Calculations on a surface Pt atom (bonded to 9 Pt, and to C of the adsorbate; 0.2 Å above the adsorbate-free surface's top heavy atom; one of 2 alike) beside reacted GaEt3 (split into C2H5Ga (on Pt) and 2 × C2H5 (on Pt)) on bare (111)-oriented platinum surface (surface coverage 0.94 nm⁻²) with r²SCAN+rVV10 (remark: other products may be lower) yield a smallest bond length d(Pt–Pt) of 2.76 Å, a longest Pt-Pt bond distance of 2.95 Å and a d(Pt–C_ads) of 2.07 Å.